DFT results

Crystal	Symmetry	Functional	Zr 4d PDOS at E_F (states/eV/Zr atom)	Ni 3d PDOS at E_F (states/eV/Ni atom)	Ga 4s PDOS at E_F (states/eV/Ga atom)	Ga 4p PDOS at E_F (states/eV/Ga atom)
ZrNi3Ga2	P63/mmc	r2SCAN	0.76	0.50	0.036	0.30